Calculated properties

HfZrO4 (space group Pc), Pt on Hf's site, polar orthorhombic phase, Hf and Zr in alternate (001) planes, charge -1, spin 1/2, about C1 symmetry, nucleus: Zr with 7 O at 2.03 to 2.28 Å, 3.22 Å from the atom with the most spin by DD-PBE0 on HSE06 geometries (remark: not checked against measurements) => ⁹¹Zr quadrupole coupling constant CQ -32.7 MHz
monoclinic ZrO2, vanadium substituting for Zr, charge -2, spin 3/2, about C1 symmetry, nucleus: Zr with 7 O at 2.03 to 2.28 Å, 3.14 Å from the atom with the most spin by r²SCAN on HSE06 geometries (remark: not checked against measurements) => ⁹¹Zr quadrupole coupling constant CQ -23.9 MHz